crystal & symmetry & system & method & remark & result \\
\hline
Zr2O3 (203) & P42/nmc & - & r2SCAN & - & workfunction 3.44 eV \\
spinel In5CuS8 & - & - & r2SCAN+rVV10 & - & shear modulus of elasticity 29 GPa; Young's modulus 77 GPa \\
Sr2YS3 & I4/mmm & - & r2SCAN+rVV10 & - & B0 68 GPa \\
AcI3 & P63/m & (23-50) surface & r2SCAN & - & E_surf 0.10 J/m^2 \\
IrNi16LiO18 (11-24) & P312 & on: cation & r2SCAN+U & with the H2O split & Ead of H2O on a metal(loid) cation -1.23 eV; CO adsorption energy minus H2O adsorption energy on a metal/metalloid cation -2.11 eV \\
YPrSiO4Te & Pbcm & - & r2SCAN & - & volume 15.7 Å³ per atom \\
Zn8Co15ScS32 & R-3m & - & r2SCAN & - & volume 16.0 Å³ per atom \\
La4Ga2O & I4/mmm & - & r2SCAN & - & B0 59 GPa \\
TaRhTe2 & P2/c & - & r2SCAN & - & volume 25.6 Å³ per atom \\
RhYO3 & Pnma & - & r2SCAN+rVV10 & - & volume 11.3 Å³ per atom \\
TlVO3 & P21/m & - & r2SCAN+rVV10 & - & formation energy -2.11 eV/atom \\
TaZr2KON3 & R3m & - & PBEsol & - & formation energy -1.74 eV/atom \\